{"formula": "bare Mo(110)", "case": "surface Mo atom (bonded to 10 Mo, and to Ga of the adsorbate; 0.1 Å below the adsorbate-free surface's top heavy atom; one of 3 alike) beside reacted GaEt3 (split into C4H10Ga (on Mo) and C2H5 (on Mo)), coverage 0.89 per nm²", "xc": "PBEsol ΔSCF on r²SCAN+rVV10 geometries", "remark": "its lab check passed, but had no case like this; other products may be lower", "core-level Mo 3d5/2 binding energy (from the Fermi level, calibrated to one measured line) [eV]": 227.55, "core-level Mo 3d5/2 binding-energy shift (relative to the substrate's own line) [eV]": -0.34}